Calculated properties

At the r2SCAN level, Al3B4N6As [R3m] shows a formation enthalpy of -0.85 eV atom⁻¹.
According to PBEsol, Sc2TeS [R-3m] has a formation enthalpy of -1.62 eV atom⁻¹.
According to MS-B86bl, Li2 Si1 Te3 [Imm2] has a formation enthalpy of -0.54 eV atom⁻¹.
At the SevenNet-0 (machine-learned potential) level, Ni3CuAl6 [P3m1] shows a formation enthalpy of -0.53 eV atom⁻¹.